Calculated properties

single gas-phase pair of neutral Re and Os atoms, lowest-energy state found, zero impact parameter, as a function of c.m. collision energy / scalar-relativistic PBE0 (remark: not checked against measurements; lacks spin-orbit coupling, which matters here) / turning-point distance for a collision energy of 1 eV: 1.729 Å / turning-point distance for a collision energy of 3 eV: 1.680 Å / turning-point distance for a collision energy of 10 eV: 1.572 Å / turning-point distance for a collision energy of 30 eV: 1.416 Å / turning-point distance for a collision energy of 100 eV: 1.203 Å
single gas-phase pair of neutral Os and Tl atoms, lowest-energy state found, zero impact parameter, as a function of c.m. collision energy / scalar-relativistic LDA (remark: not checked against measurements) / turning-point distance for a collision energy of 300 eV: 1.032 Å / turning-point distance for a collision energy of 1000 eV: 0.787 Å / turning-point distance for a collision energy of 3000 eV: 0.594 Å